* magnesium palladium fluoride (MgPdF6) (space group Fm-3m): DD-RSH-CAM with spin-orbit coupling calculated minimum direct energy gap less the fundamental gap with the dielectric-dependent range-separated hybrid DD-RSH-CAM 0.00 eV
* niobium telluride (NbTe4) (space group P4/ncc): r2SCAN+rVV10 bulk modulus B 42 GPa
* silver bismuth oxide (Ag3Bi4O12) (space group Im-3): r2SCAN+rVV10 magnetization M 0.00 μB/atom
* Sb2Se2S (space group R-3m), spin polarisation off: HSE06+D3 ΔEf -0.26 eV per atom
* Zr6CN2 (space group P-31m): r2SCAN width of the energy window where the principal components of Re ε differ in sign 0.00 eV, CIELAB chroma 5, color coordinate L* 72, a* 2, CIE b* 5, minimum plasma frequency over polarization directions 3.08 eV
* Zn3SbI3 (space group Pm): r2SCAN+rVV10 V/N 33.2 A^3/atom
* Ca5PN5 (space group Pbcm): a photodiode's simulation (drift-diffusion, with HSE06's gap and AMSET on r2SCAN's bands) photodiode f_3dB 1.66 GHz, efficiency-bandwidth product 1.66 GHz, saturation photocurrent per unit area 291.5 A/cm², quantum efficiency under 355 nm illumination 100 %
* CdZnSeS (space group R3m): r2SCAN bulk modulus B 62 GPa